DFT results

At the PBEsol level, NiZr2Ge [P21/m, no. 11] shows a lowest Γ-point phonon frequency excluding acoustic modes (imaginary reported as negative) of 93.41 1/cm.
At the HSE12 level, ZnRb2F4 [I4/mmm, no. 139] (in the Rb2CdF4 lattice) shows a lowest Γ-point phonon frequency excluding acoustic modes (imaginary reported as negative) of -52.33 1/cm.